crystal, space group, theory, remark, direct absorption onset at α = 1 μm⁻¹ [eV], calculated optical absorption onset relative to E_g [eV], direct absorption onset at α = 10 μm⁻¹ [eV], α_dir(589 nm) [per μm], ideal PCE at 0.5 μm absorber thickness (direct transitions only) [%]
Rb2PbO3, Cmc21, r2SCAN shifted to the HSE06 gap, -, 2.82, 0.09, 3.41, 0.00, 6.5
Li4ScOsO6, #5, r2SCAN shifted to the HSE06 gap, -, 2.92, 0.12, 3.10, 0.00, 4.1
Rb3La2PmSe6, #12, r2SCAN+rVV10 shifted to the HSE06 gap, 4f levels left out, 3.30, 0.41, 3.41, 0.00, 2.0
Cs2PoOF4, Cmcm, r2SCAN shifted to the HSE06 gap, -, 6.42, 0.08, 6.51, 0.00, 0.0
RbCoC4O4, #15, r2SCAN shifted to the HSE06 gap, -, 5.12, 0.01, 5.18, 0.00, 0.0
RbCaInCl4, #107, r2SCAN+rVV10 shifted to the HSE06 gap, -, 4.47, 0.00, 4.54, 0.00, 0.0
K3Lu(PO4)2 (potassium lutetium double phosphate), #11, r2SCAN shifted to the HSE06 gap, -, 7.75, 0.69, 8.17, 0.00, 0.0
BiMg2O2(PO4), #62, r2SCAN shifted to the HSE06 gap+SOC, -, 4.64, 0.01, 5.61, 0.00, 0.0
LiBi4Nb3O14, #15, r2SCAN shifted to the HSE06 gap, -, 4.07, 0.09, 4.23, 0.00, 0.0
FeAl2Cl8, #12, r2SCAN+U+rVV10 shifted to the HSE06 gap, -, 4.62, 0.57, 5.42, 0.00, 0.0
15R-zinc(II) sulfide, -, r2SCAN shifted to the HSE06 gap, -, 3.47, 0.04, 4.74, 0.00, 1.4
Na2LaPrS4, #10, r2SCAN+rVV10 shifted to the HSE06 gap, 4f levels left out, 3.62, 0.47, 3.71, 0.00, 1.0
SiO2 (silicon dioxide), #74, r2SCAN shifted to the HSE06 gap, -, 9.04, 1.77, 9.47, 0.00, 0.0
Co2FeGeO6, #146, r2SCAN+U shifted to the HSE06 gap, -, 3.07, 0.10, 3.29, 0.00, 3.6
Ca2MgWO6 (calcium magnesium tungstate), #12, r2SCAN shifted to the HSE06 gap, -, 4.94, 0.26, 5.16, 0.00, 0.0
C8H16HgN6S2, #15, r2SCAN+rVV10 shifted to the HSE06 gap, -, 4.79, 0.01, 5.02, 0.00, 0.0
La2CdB10O19, C2, r2SCAN shifted to the HSE06 gap, -, 6.72, 0.06, 6.90, 0.00, 0.0
Na3Cm2(BO3)3, #38, r2SCAN shifted to the HSE06 gap, -, 5.46, 0.64, 6.39, 0.00, 0.0
RbPbIF2, #63, r2SCAN shifted to the HSE06 gap, -, 4.43, 0.20, 4.63, 0.00, 0.0
Cs2BaV2O7, #166, r2SCAN shifted to the HSE06 gap, -, 5.24, 0.15, 5.28, 0.00, 0.0
CaNiSi2O6, C2/c, r2SCAN+U shifted to the HSE06 gap, -, 6.06, 0.08, 6.41, 0.00, 0.0
K2HgPt(CN)6·2H2O, #14, r2SCAN+rVV10 shifted to the HSE06 gap, -, 3.78, 0.00, 4.23, 0.00, 0.3
Mg2SnVO6, P1, r2SCAN+U shifted to the HSE06 gap, -, 2.98, 0.26, 3.10, 0.00, 3.5
Hg2VF8, #12, r2SCAN+U shifted to the HSE06 gap, -, 3.52, 0.14, 5.34, 0.00, 0.4
K3UCl7, Cm, r2SCAN+U shifted to the HSE06 gap, -, 3.46, 0.23, 5.49, 0.00, 0.9
BaAl2S4 (barium thioaluminate), #125, r2SCAN+rVV10 shifted to the HSE06 gap, -, 5.18, 0.26, 5.83, 0.00, 0.0
CmI3, R-3, r2SCAN+rVV10 shifted to the HSE06 gap, -, 4.18, 0.42, 4.33, 0.00, 0.0
La2Cu2O5, #84, r2SCAN shifted to the HSE06 gap, -, 3.12, 0.00, 3.17, 0.00, 3.3
BeN6O14, #43, r2SCAN+rVV10 shifted to the HSE06 gap, -, 3.19, 0.02, 3.22, 0.00, 2.5
Li2ReCl6, #58, r2SCAN shifted to the HSE06 gap, -, 3.12, 0.10, 3.37, 0.00, 2.5
K3CmSi2O7, P63/mmc, r2SCAN shifted to the HSE06 gap, -, 5.59, 0.99, 7.11, 0.00, 0.0
C20H18Cl4N8Pd2, #2, r2SCAN+rVV10 shifted to the HSE06 gap, -, 4.00, 0.11, 5.19, 0.00, 0.0